Simulation summary

Crystal & Space group & Theory & Result \\
\hline
RbZr₂(AsO₄)₃ & R3̄c, rhombohedral & r²SCAN & field gradient Vzz (Rb) -6.99 ×10²¹ V/m²; field gradient's asymmetry (Rb) 0.00; quadrupole coupling size (Rb) 22.6 MHz; highest NQR line (Rb) 11.3 MHz; field gradient Vzz (Zr) -1.76 ×10²¹ V/m²; field gradient's asymmetry (Zr) 0.00 \\
CuMg2F6 & Cmce & r2SCAN shifted to the HSE06 gap & refractive index at 589 nm (along a) 1.46; refractive index at 589 nm (along b) 1.43; refractive index at 589 nm (along c) 1.44 \\
K2NiCl3F & Immm & r2SCAN+U & computed band gap 3.73 eV \\
TmPtSi & Pnma, orthorhombic & r²SCAN & elastic constant (C11) 217 GPa; elastic constant (C12) 81.6 GPa; elastic constant (C13) 94.8 GPa; elastic constant (C22) 267 GPa; elastic constant (C23) 140 GPa; elastic constant (C33) 245 GPa \\
YPd₂Au₆ & C2/m, monoclinic & r²SCAN & absorption of a small sphere in water (400 to 700 nm) 20 μm²/μm³; absorption of a small sphere in water (700 to 1350 nm) 5.4 μm²/μm³ \\
RbYMgTe₃ & P2₁/m, monoclinic & r2SCAN+rVV10 & mean Bader charge (Rb) 0.81 e; mean Bader charge (Y) 1.87 e; mean Bader charge (Mg) 1.60 e; mean Bader charge (Te) -1.43 e \\
HgTiCl₃ & P1̄, triclinic & r2SCAN+U+rVV10 & nearest neighbours (Ti–Cl) 2.38 Å; nearest neighbours (Hg–Hg) 3.53 Å \\
BaMgAl2Si & Imm2 & r²SCAN & resistivity times mean free path along worst axis 62.1 ×10⁻¹⁶ Ω m² \\
Fr2AgMoCl6 & Fm-3m & r2SCAN+U+rVV10 & computed least direct gap 2.73 eV; computed band gap with spin-orbit coupling 2.72 eV \\
NbMnRuSi & F-43m & HSE & computed band gap 0.34 eV \\
C₁₂H₂₀Cl₂PtS₂ & P2₁/c, monoclinic & r2SCAN+rVV10 & quadrupole coupling size (Cl) 44.4 MHz; highest NQR line (Cl) 22.3 MHz \\
CaCo2B6 & Immm & r²SCAN & interband ε2 (0.5 eV) 19; interband ε2 (0.75 eV) 19; interband ε2 (1 eV) 38; interband ε2 (1.25 eV) 34; interband ε2 (1.5 eV) 30; interband ε2 (2 eV) 15 \\